{"compound": "bare W(110) surface", "system": "reaction SiH3(NSi2H6) → SiH2(NSi2H6)* + H* at a full inhibitor layer of aniline (bound by aniline → C6H6N* + ½ H2; 2.7 per nm²), in-plane cell area 1.48 nm²", "method": "r2SCAN+rVV10", "remark": "the inhibitors move aside, over an unknown barrier", "length of the reacting Si–H bond in the transition-state structure [Å]": 2.22, "length of the reacting Si–W bond in the transition-state structure [Å]": 2.48, "length of the reacting H–W bond in the transition-state structure [Å]": 1.77}